Computed values

formula	space group	system	method	remark	E_f [eV]
TaWS4	P-3m1	neutral W vacancy, 36-atom cell, from the pure elements	DFT (LDA)	doubtful: it includes the strain energy of another functional's geometry	5.9
InAlN2	P3m1	neutral In vacancy (site 1 of 3), 36-atom cell, from the pure elements	DFT-r2SCAN	-	5.8
Cd3Hg2S4Se	Cm	neutral Cu interstitial, 30-atom cell, from the pure elements	SevenNet-0 (machine-learned potential)	-	0.5
HfTe2 (hafnium ditelluride)	P-3m1, #164	V_Hf[0] center, supercell of 27 atoms, under hafnium-rich conditions	PBE+D3(BJ)	-	4.1
TaTiSi2	R-3m, #166	Ti_Ta[0] center, 28-atom supercell, elemental reference states	PET-OMat-S (machine-learned potential)	-	-0.8
Al2Ga3NP4	Cm, #8	Ga_i[0] center, 30-atom supercell, elemental reference states	PBEsol+D3(BJ)	doubtful: it includes the strain energy of another functional's geometry	0.7
tetragonal TlInSe2	I4/mcm	neutral Se vacancy, 32-atom cell, from the pure elements	DFT-PBEsol	-	2.0
Mo3WTe8	Imm2, #44	V_Te[0] center (site 3 of 4), 24-atom supercell, elemental reference states	SCAN	doubtful: it includes the strain energy of another functional's geometry	2.9